When the aqueous cleavage of the Si-H bond of Si(OH)-H on an edge of a ten-atom cage cut from silicon and capped with H, as on a (100) face (a cluster model of silicon) by HF2⁻ (3 additional explicit water molecules, 1 M etchant, associative mechanism) is calculated with LC-ωPBE-D3(BJ)/SMD//B3LYP-D4 (remark: this method missed its lab check), the effective activation Gibbs energy at 25 °C (maximum rise above the lowest preceding minimum, reactants included) is 79.7 kJ/mol and the log₁₀(k_TST/s⁻¹) per bond (25 °C, [etchant] = 1 M) is -1.2. When the gas-phase reaction TaCpCl4 → TaCl4 + Cp is calculated with a collision-limit estimate on ωB97M(2)//PBE0-D3(BJ) (remark: not checked against measurements), the upper bound on log10(k∞/s⁻¹) at 200 °C is -11.6, the upper bound on log10(k∞/s⁻¹) at 300 °C is -5.9 and the upper bound on log10(k∞/s⁻¹) at 400 °C is -1.9. We ran r2SCAN+rVV10 on tetragonal (P42/nmc) HfO2:La with La at a cation-site fraction of 12.5% and compensating V_O at an O-site fraction of 3.12% (lattice-matched to the polar phase's (111) plane under 0% biaxial strain, own minimum-energy orientation, cation disorder from a single Hf28La4O62 SQS) (remark: the tetragonal cell is distorted, and is tetragonal only on average; nearer to cubic than to tetragonal) and found that its crystallographic density is 9.910 g/cm3 and its effective IR-active phonon frequency is 241 cm^-1. We ran scalar-relativistic r2SCAN on an isolated system of one neutral zirconium atom and one neutral barium atom (lowest state found, impact parameter b = 0, vs. E_cm) (remark: not checked against measurements) and found that its minimum approach distance at an energy of 300 eV is 0.976 Å, its minimum approach distance at an energy of 1000 eV is 0.709 Å and its minimum approach distance at an energy of 3000 eV is 0.507 Å. When the gas-phase ion-pair formation e⁻ + RuOI2 → RuOI⁺ + I⁻ + e⁻ is calculated with r2SCAN-D4//ωB97X-D3(BJ) (remark: not checked against measurements; a ground state's spin is unsure), the thermochemical threshold E_th(0 K) is 8.44 eV. When an In atom (bonded to 6 O; 3.57 Å from the defect) at an O vacancy holding one H (charge +1; as H on metal; the missing O was bonded to 2 In and 1 Zn; nearest metals Zn at 1.8 Å, In at 2.0 Å, In at 2.3 Å, In at 3.3 Å and Zn at 3.5 Å) in amorphous InGaZnO_x (In/Ga/Zn molar ratio 2/1/3) is calculated with r²SCAN (remark: not checked against measurements; a learned potential made the glass; without the cell's charged background, about 0.2 eV higher per unit of positive charge; with the core hole its sign may differ), the initial-state In 1s core-level shift (CLS) from the mean In binding energy in the defect-free film is 0.12 eV and the initial-state In 1s core-level binding energy shift relative to the same atom in the defect-free structure is 0.02 eV. When a Zn atom (bonded to 4 O; to 5 O without the defect; 2.42 Å from the defect) at an O vacancy (charge 0; the missing O was bonded to 1 In, 1 Ga and 1 Zn; nearest metals Ga at 1.8 Å, In at 2.1 Å, Zn at 2.4 Å, Ga at 2.8 Å and Ga at 3.2 Å) in non-crystalline InGaZnO4 is calculated with HSE06 on r2SCAN geometries (remark: such values missed their lab check; a learned potential made the glass; it may ionize in a larger cell), the electric quadrupole interaction constant C_Q(⁶⁷Zn) is 41.3 MHz. We ran rev-vdW-DF2 on the reaction Al(C2H5)2(EtCp)* → Al(C2H5)2* + (EtCp)* on Al/Ir-terminated IrAl(110) and found that its Al-C bond length in the transition state (breaking bond) is 2.67 Å, its imaginary frequency of the transition state (magnitude, rigid slab) is 176 cm^-1, its net QTAIM charge on the adsorbate in the transition state is 0.43 e and its zero-point vibrational energy correction to the forward reaction barrier is -0.02 eV. We ran rev-vdW-DF2 on Ti(NH)F3(ads) → TiNF3(ads) + H(ads) on TiN(100) with mixed N/Ti termination (remark: this method missed its lab check) and found that its transition-state energy relative to the adsorbed reactant is 1.44 eV. We ran ωB97X-D3(BJ) on gaseous GaMe(OtBu)⁺ (singlet, cation of: (tert-butoxo)(methyl)gallium) and found that its zero-point vibrational energy is 4.427 eV. We ran PBEsol on r2SCAN+rVV10 geometries on the 180° domain wall on the (10-10) plane in wurtzite Al0.917Mg0.056Ta0.028N (IDB* zigzag wall, one random alloy configuration, 216-site supercell) (remark: not checked against measurements) and found that its wall energy is 232 mJ/m² and its average barrier to domain-wall displacement by one step with the wall constrained to stay planar is 485 mJ/m². When SiGe (F-43m) with 6.25% of the Ge atoms replaced by In (1.5×10²¹ cm⁻³) (long-range-ordered alloy, regularly spaced neutral dopants, constrained to the pristine r2SCAN cell) is calculated with r²SCAN (remark: not checked against measurements), the average linear lattice strain if the cell were allowed to relax is 0.510 %, the linear lattice strain per unit dopant concentration is 3.48 Å3 and the calculated band gap change due to dopant-induced lattice strain alone is 0.024 eV. When a N dopant on an O site (N(O)) in monoclinic gallium oxide (charge 0, spin 1/2, on the O site with 3 Ga at a mean 1.87 Å, about Cs symmetry, nucleus: Ga with 3 O at 1.84 to 1.87 Å and 1 N at 1.88 Å, 1.88 Å from the atom with the most spin, mean of 2 alike) is calculated with DD-PBE0 on HSE06 geometries (remark: the isotropic part lacks core polarization), the Fermi contact term for ⁶⁹Ga is -126 MHz and the b(⁶⁹Ga) (axial hf term, A∥ = a + 2b) is 3.05 MHz. We ran transition-state theory on optB88-vdW//r2SCAN+rVV10 on tetrakis(dimethylamido)hafnium adsorbed on a full inhibitor layer of 2,2,6,6-tetramethyl-3,5-heptanedione (enol) (bound by Hthd + NH2* → C11H19O2* + NH3; 1.7 per nm²), less one molecule per cell, on amorphous Si3N4 with 4.3 NH2 and 4.3 NH per nm² (1.16 nm² cell) (remark: not checked against measurements; one patch of a glass that a learned potential made; the reference layer relaxed to a lower form; the slab has a lower form; with estimated vibrations) and found that its Arrhenius activation energy for molecular desorption (250 °C) is 1.25 eV, its base-10 logarithm of the rate constant for desorption of the intact molecule in s⁻¹ at 150 °C is 4.2, its base-10 logarithm of the rate constant for desorption of the intact molecule in s⁻¹ at 250 °C is 7.0 and its base-10 logarithm of the rate constant for desorption of the intact molecule in s⁻¹ at 350 °C is 9.0. We ran r2SCAN+rVV10 on a free-standing (100) slab of monoclinic (P21/c) HfO2 with 6 cation layers (adsorbate density 2 HCl/27 Å² on each face) (remark: not checked against measurements) and found that its mean cation–anion bond length in cation layer 1 (numbered from the surface, average of the two faces) is 2.209 Å, its mean cation–anion bond length in cation layer 2 (numbered from the surface, average of the two faces) is 2.126 Å and its mean cation–anion bond length in cation layer 3 (numbered from the surface, average of the two faces) is 2.126 Å. When a Si interstitial (Si(i)) in quartz (silica) (P3221) (charge +1, spin 1/2, about C1 symmetry, nucleus: Si with 2 O at 1.61 to 1.85 Å and 1 Si at 2.30 Å, part of the defect and with the most spin) is calculated with HSE06 (remark: the state is in doubt; the isotropic part lacks core polarization), the isotropic hyperfine interaction with the ²⁹Si nucleus is -669 MHz and the anisotropic part b of the silicon-29 hyperfine interaction (where A∥ = a + 2b) is -74.5 MHz. When a B dopant on a C site (B(C)) in 4H-silicon carbide (P63mc) (4H polytype, charge +1, spin 1, on the quasi-cubic site of C, about Cs symmetry, nucleus: Si with 3 C at 1.88 to 1.89 Å and 1 B at 1.93 Å, 1.93 Å from the atom with the most spin) is calculated with PBEsol on HSE06 geometries (remark: the ground state is unsure), the Voronoi spin population of the atom is 0.008 electrons. When an isolated pair of neutral P atoms (lowest electronic state found, relative to the separate atoms) is calculated with scalar-relativistic CCSD(T) (remark: not checked against measurements), the interaction energy ΔE_int at 0.125 Å is 11340.2 eV, the interaction energy ΔE_int at 0.15 Å is 8306.2 eV, the interaction energy ΔE_int at 0.2 Å is 4822.5 eV, the interaction energy ΔE_int at 0.25 Å is 3031.0 eV, the interaction energy ΔE_int at 0.3 Å is 2043.2 eV and the interaction energy ΔE_int at 0.35 Å is 1466.8 eV. When Ta interstitial migration in zinc-blende Si0.5Ge0.5 (F-43m) (an ordered alloy, path: the lowest for long-range travel, charge +1) is calculated with HSE06 (remark: not checked against measurements), the lowest principal value of the elastic dipole difference, saddle point minus orientation-averaged ground state (positive = expansive) is 4.4 eV, the middle eigenvalue of ΔP = P_saddle − ⟨P_ground state⟩, with ⟨ ⟩ the average over orientations (positive for lattice expansion) is 4.8 eV and the maximum eigenvalue of the elastic dipole difference P_saddle − ⟨P_gs⟩, with ⟨ ⟩ the average over orientations (positive = expansive) is 14.1 eV. When the first transition state in the aqueous cleavage of the Ga-As bond of Ga(OH)2(H2O)-AsH2 (a cluster model of GaAs) by acid hydrolysis with H3O⁺ (6 further explicit waters, etchant at 1 mol/L, hydrolysis; at this point: 3 H transfers) is calculated with B3LYP-D4/C-PCM, the Ga–As distance to the leaving group is 2.426 Å and the magnitude of the imaginary vibrational frequency is 1072 cm^-1. When RuOF3* → RuF3* + O* on Ru(0001) is calculated with optB88-vdW//rev-vdW-DF2 (remark: this method puts whole depositions too far uphill), the reaction energy with each species adsorbed separately is -0.80 eV. We ran LDA on (Gd,Si):ZrO2, tetragonal P42/nmc, 6.25% Gd plus 3.12% Si cation-site substitution with compensating vacancies on 1.56% of O sites (σ = 0, single SQS configuration, Zr29Gd2SiO63) (remark: not checked against measurements) and found that its smallest pseudocubic lattice constant is 5.054 Å, its length of the middle pseudocubic axis is 5.054 Å and its longest edge of the pseudocubic cell is 5.094 Å. We ran CCSD(T)//ωB97X-D3(BJ) on the gas-phase dissociative electron attachment e⁻ + NiOBr → NiBr + O⁻ (remark: not checked against measurements) and found that its thermochemical threshold E_th(0 K) is 2.06 eV. When an O atom (of a hydroxyl; neighbours In at 2.14 Å (which has 6 O), In at 2.17 Å (6 O); H at 0.976 Å; 0.98 Å from the defect) at interstitial H (charge -1; as a hydroxyl; nearest metals In at 2.5 Å, In at 2.8 Å, In at 2.8 Å, In at 3.1 Å and In at 3.4 Å) in amorphous In-Zn oxide (In:Zn = 2:1) is calculated with HSE06 on r2SCAN geometries (remark: such values missed their lab check; a learned potential made the glass; metals trap two of the electrons, and in HSE06 such forms are almost never as stable as charge +1; includes a lasting rearrangement of the glass), the NQCC C_Q for ¹⁷O is -5.73 MHz and the EFG asymmetry parameter η is 0.87.